Q: What does PBE+D3(BJ) give for a neutral Ge vacancy (site 1 of 3) in Ge3Si3N8 (space group Pm) (28-atom cell)?
A: The net magnetic moment of the simulation cell (spin only) is 4 μB and the largest on-site spin moment is 0.340 μB.

Q: What does GGA-PBEsol give for Al3NO3 (space group R-3m)?
A: The unit-cell parameter a is 5.635 Å and the c is 14.01 Å.